Computed values

## α-aluminium oxide, carbon interstitial (Cᵢ), M_tot = 1 μ_B at q = +1, M_tot = 0 μ_B at q = 0, metastable state at q = +1
HISS results
remark: one charge is never the lowest (negative U)
offset ΔQ of the potential energy curve minima for charge states +1 and 0: 1.34 amu^½ Å
largest single-atom relaxation between charge states +1 and 0: 0.10 angstrom

## wurtzite AlN with Zr on 18.8% of the cation sites and compensating vacancies on 6.25% of the cation sites, stress-free, one quasi-random Al36Zr9N48 cell
r2SCAN meta-GGA results
remark: not checked against measurements
unit-cell dimension a: 3.226 angstrom
c: 4.974 angstrom

## bare Co(0001) surface, butylphosphonic acid adsorbed, 1.47 nm² slab cell, gas phase at 10 Pa
transition-state theory on rev-vdW-DF2//r²SCAN+rVV10 results
remark: this method missed its lab check on desorption
log10(equilibrium coverage) of the molecularly adsorbed species at 250 °C, as a fraction of sites and with reactions neglected: -3.3

## [Pd(NH₃)₂(H₂O)₂]²⁺ + NH₃ ⇌ [Pd(NH₃)₃(H₂O)]²⁺ + H₂O in water
DLPNO-CCSD(T)/CBS//B3LYP-D4 plus ωB97M-V/SMD solvation with no outer waters results
remark: the same calculation in ωB97M-V/SMD missed its lab check; the method's mean absolute error on like measurements is 9.5 log units
log10 of the association constant at 25 °C: 11.8

## α-PbO₂-structured TiO₂ with 1 La_Ti and 1 Sb_Ti substitutions in 8 formula units, stress-free, lowest-energy arrangement identified
r²SCAN+rVV10 results
remark: this method missed its lab check; the rutile cell is partly reconstructed; functionals give different forms of the rutile cell; the α-PbO2-type cell is partly reconstructed; these methods wrongly put other TiO2 phases below rutile; the α-PbO2-type cell's phonons weren't tested
total energy referenced to the rutile polymorph: -93.4 meV per formula unit

## bare NiSi(010), in the setting Pnma, whose b is the shortest axis, O atom (in C5CrO5; bonded to C; one of 4 alike) of reacted Cr(CO)6 (split into C5CrO5 (on Ni and Si) and CO (on Ni)), coverage 0.89 per nm²
r²SCAN ΔSCF on r²SCAN+rVV10 geometries results
remark: its lab check passed, but had no case like this; the thin slab distorts; the surface is metastable, as it has a lower form; other products may be lower
O 1s core-electron binding energy (CEBE) from EF on a scale anchored to one measured line: 532.52 eV

## SiHF₃* → SiF₃* + H* on Si/Ti-terminated Ti₅Si₃(0001)
RPBE//rev-vdW-DF2 results
remark: the program warned about an electronic state; its magnetic state may differ from rev-vdW-DF2's; the barrier may be too low, as DFT didn't follow the whole path; it probably has a faster way to split
activation energy from the adsorbed reactant: 0.29 eV

## ScSi in Cmcm, randomly placed Sc vacancies, 6.2 per 100 lattice sites, or 12% of the Sc sites
GGA-PBEsol results
minimum Sc–Sc nearest-neighbor distance: 3.23 angstrom
shortest Sc–Si distance: 2.61 angstrom
minimum Si–Si nearest-neighbor distance: 2.32 angstrom

## Nb(N(CH₃)₂)5(ad) → Nb(N(CH₃)₂)4(ad) + N(CH₃)₂(ad) on NbSi₂(101̄2) (Si-terminated)
rev-vdW-DF2 results
remark: this method puts whole depositions too far uphill
surface reaction energy ΔE, each adsorbate in its own cell: -2.44 eV

## isolated slab with 2 metal-atom layers built from bulk ferroelectric Pca21 ZrO₂ in the (111) orientation, 46 Å² surface cell, each face with 4 O replaced at 2 F per O, polar along [001], faces identified by polarization as cut
r²SCAN+rVV10 results
remark: not checked against measurements; the film left that phase as it relaxed, and what it became depends on the search; the phase may yet survive in DFT
relative change in interlayer spacing from the bulk value for cation layers 1 and 2 (layer 1 at the positive face of the polarisation): 24.8 %

## zinc blende SiGe in F4̄3m, copper interstitial (Cuᵢ), alloy with ordered site occupancies, energetically preferred defect structure taken separately for each charge
DD-r²SCAN results
remark: not checked against measurements
relaxation volume in charge state 0: 6.9 Å³
slope of the defect formation energy versus biaxial strain in the (001) plane (tensile positive) for charge state 0: -49 meV/%
formation energy change per unit tensile strain under [110] uniaxial stress, defect charge 0: -23 meV/%

## diamond cubic elemental silicon, hafnium interstitial (Hfᵢ), in the lowest-energy configuration along its migration path
GGA-PBEsol results
remark: the same calculation in r2SCAN missed its lab check
Ω_rel for q = +1 with EF at the valence-band maximum: 12.2 Å³
relaxation volume for q = +1, EF at the CBM: 9.2 Å³

## perovskite SrHfO₃ with 1 substitutional Ca_Hf and 1 V_O in 8 formula units, 0 K clamped monodomain response, lowest-energy atomic arrangement found, zero-stress geometry in P1, axes apc ≤ bpc ≤ cpc
DFT-LDA results
remark: the same calculation in r2SCAN+rVV10 missed its lab check; the cell is polar, so this may be a frozen ferroelectric's response
smallest principal static dielectric constant εs,min: 24.3
intermediate principal static relative permittivity: 28.1
largest principal static dielectric constant: 38.0

## amorphous InGaZnO4 of low density (5.24 g/cm³), O atom (bonded to 1 In, 1 Ga and 1 Zn at 1.86 to 2.10 Å), defect-free, quenched sample 5
HSE06 on r²SCAN geometries results
remark: such values missed their lab check; a learned potential made the glass
¹⁷O C_Q: 5.95 MHz

## amorphous SiN:H containing 20 at.% hydrogen (modeled as Si₄₄N₆₂H₂₆), reaction Si-N + HBr → Si-Br + H-N of one molecule with one Si-N bond, single typical site: bond length 1.74 Å, Si under attack with 4 N neighbors, departing N with 3 Si neighbors and angles to the bond of 116° and 126°
PBE0-D3(BJ) on r²SCAN+rVV10 geometries results
remark: the same calculation in r2SCAN+rVV10 missed its lab check on reaction energies; the glass is a bond-switching model; the molecule splits at another bond first
ΔrE relative to the infinitely separated molecule and glass, negative if exoergic: 0.88 eV

## a-In–Ga–Zn–O with cation ratio In:Ga:Zn = 1:3:6, O atom (bonded to 1 In and 2 Zn; 2.67 Å from the defect) at an O vacancy (charge +2; the missing O was bonded to 1 In, 2 Ga and 1 Zn; nearest metals Zn at 2.3 Å, In at 2.6 Å, Ga at 2.8 Å, Ga at 2.9 Å and Ga at 3.1 Å)
HSE06 on r²SCAN geometries results
remark: such values missed their lab check; a learned potential made the glass
¹⁷O C_Q: 6.20 MHz